{"compound": "ordered Si0.375Ge0.625", "space_group": "P-43m", "method": "PBEsol", "remark": "doubtful", "mixing energy relative to Si and Ge in the Fd-3m structure [meV atom⁻¹]": 20.56}
{"compound": "zinc-blende SiGe", "space_group": "F-43m", "method": "PBEsol", "remark": "doubtful", "mixing energy relative to Si and Ge in the Fd-3m structure [meV atom⁻¹]": 25.40}